formula & case & method & remark & result \\
\hline
one B atom on free-standing pristine monolayer h-BN & at the transition state for passing through & r²SCAN+rVV10 & bonds of the sheet break open; changing places with one of the sheet's atoms may be far easier & strain energy of the sheet 8.76 eV; total m$_{spin}$ 1 μ_B \\
single Na atom on suspended single-layer 1H-MoTe$_2$ with one V_Te in the top face & at the energy maximum along the penetration reaction coordinate & r²SCAN+rVV10 & - & distortion energy of the sheet 3.25 eV \\
isolated Au atom on suspended defect-free single-layer 2H-WSe$_2$, strained 6% biaxially in tension & at the energy maximum along the penetration reaction coordinate & r²SCAN+rVV10 & - & distortion energy of the sheet 4.40 eV \\
one Hf atom on defect-free freestanding single-layer 1H-NbS$_2$ & at the energy maximum along the penetration reaction coordinate & rev-vdW-DF2 & - & distortion energy of the sheet 6.45 eV \\
one Sc atom on a free-standing graphene membrane with a H-terminated nanopore made by removing one six-membered ring, with 6 rim atoms bearing one H each & at the energy maximum along the penetration reaction coordinate & r²SCAN+rVV10 & - & distortion energy of the sheet 2.34 eV \\
1T-ZrS$_2$ monolayer, free-standing, with adjacent upper-face and lower-face S vacancies at minimum separation and one Ta atom & at the energy maximum along the penetration reaction coordinate & r²SCAN+rVV10 & - & distortion energy of the sheet 1.85 eV \\
one K atom on a defect-free, freestanding hexagonal SiO$_2$ bilayer & at the energy maximum along the penetration reaction coordinate & r²SCAN+rVV10 & - & distortion energy of the sheet 0.41 eV \\
one Ga atom on free-standing graphene with a divacancy whose 4 rim atoms are alternately substituted by N and O & at the energy maximum along the penetration reaction coordinate & r²SCAN+rVV10 & - & distortion energy of the sheet 1.21 eV \\
Ta adatom on a free-standing 1H-MoS$_2$ monolayer with two neighbouring V_S2 column vacancies, top and bottom S missing in each & at the energy maximum along the penetration reaction coordinate & r²SCAN+rVV10 & - & distortion energy of the sheet 3.45 eV \\
1T-TiS$_2$ monolayer, free-standing, with adjacent upper-face and lower-face S vacancies at minimum separation and one Na atom & at the energy maximum along the penetration reaction coordinate & r²SCAN+rVV10 & - & distortion energy of the sheet 1.91 eV \\
one Ni adatom on free-standing monolayer 1H-MoS$_2$ with a 21.8° pentagon-heptagon tilt boundary containing Mo-Mo bonds & at the energy maximum along the penetration reaction coordinate & r²SCAN+rVV10 & - & distortion energy of the sheet 0.86 eV \\
single Fe atom on suspended single-layer 1H-NbS$_2$ with one V_S in the top face & at the energy maximum along the penetration reaction coordinate & rev-vdW-DF2 & - & distortion energy of the sheet 2.01 eV \\
one S atom on free-standing pristine monolayer 1H-WS2 & at the transition state for passing through & r²SCAN+rVV10 & bonds of the sheet break open; the guest pulls one of the sheet's atoms from its place; changing places with one of the sheet's atoms may be far easier; changing places with one of the sheet's atoms is probably far easier & strain energy of the sheet 8.45 eV; total m$_{spin}$ 0.00 μ_B \\
one Zn atom on free-standing pristine monolayer GaS & at the transition state for passing through & r²SCAN+rVV10 & - & distortion energy of the sheet 2.74 eV \\
one Ru atom on free-standing monolayer 1T-HfSe2 with two Se vacancies, one in each face and as close as they can be & at the transition state for passing through & r²SCAN+rVV10 & - & distortion energy of the sheet 1.25 eV \\
single Cr atom on suspended single-layer 1H-MoTe$_2$ with one V_Te in the top face & at the energy maximum along the penetration reaction coordinate & r²SCAN+rVV10 & - & distortion energy of the sheet 2.11 eV \\